{"compound": "intermetallic Mg₂InBi(100) surface", "space_group": "#59", "system": "13.3 Å thin film", "method": "r²SCAN", "remark": "doubtful: the cells may differ in a second way, such as a distortion that only some of them made, so their differences needn't come from the stated change", "density of electronic states g(E) within roughly 0.2 eV on either side of the Fermi level [states/eV per atom]": 0.442}
{"compound": "yttrium gold silicide YAuSi", "space_group": "#62", "system": "(001) surface, 15.4 Å thin film", "method": "GGA-PBEsol", "average nearest-neighbor distance ⟨dNN⟩ [Å]": 2.690, "z_max − z_min of the slab's atomic positions [Å]": 14.30, "shortest interatomic distance [Å]": 2.538}